| compound | case | theory | remark | result |
|---|---|---|---|---|
| clean Si(111)-2×2 with adatoms | band of the umbrella of GeH3 bonded to Si (one mode per cell) at the reacting site after the step GeH4(g) → GeH3* + H* (at an adatom and the nearest rest atom (bare Si and bare Si)), 1.5 nm² cell | GGA-PBEsol | the product may have lower forms | harmonic normal-mode frequency 736 cm-1 |
| amorphous SiO2 with 4.1 OH/nm² | band of the torsion of CH3 bonded to N (mixed with the rock of CH3 bonded to N; one mode per cell) at the reacting site before the step O-H* + O-Hf(C5H5)(NMe2)2* → (O)2Hf(C5H5)(NMe2)* + HNMe2 (earlier: HfCp(NMe2)3 binds at O-H and loses NMe2 as HNMe2), 1.5 nm² surface cell | r²SCAN+rVV10 | such values missed their lab check in r2SCAN+rVV10; one small patch, and a learned potential made the glass | harmonic normal-mode frequency 341 cm-1; vibrational wavenumber in the harmonic approximation with hydrogen exchanged for deuterium 299 cm-1 |
| monoclinic HfO2 | C_O defect, charge +4, at a 3-fold site of O, C1 symmetry, local vibrational mode: the 2nd highest of 3, mainly a stretch of O-C | RPBE at r²SCAN's lattice | its lab check passed, but had no case like this | mode frequency (harmonic) 1152 cm-1 |
| β-Si3N4(0001) with 6.0 NH2 and 6.0 NH per nm² | band of the C-O stretch of CO bonded to Mo (the lower in wavenumber of 2 such; 4 modes per cell) at the reacting site after the step Mo(CO)6 → Mo(CO)5* + CO, 1.5 nm² cell | r²SCAN+rVV10 | such values missed their lab check in r2SCAN+rVV10; the product may have lower forms | intensity-weighted centroid of the harmonic frequencies 2014 cm-1; vibrational wavenumber in the harmonic approximation with hydrogen exchanged for deuterium 2014 cm-1 |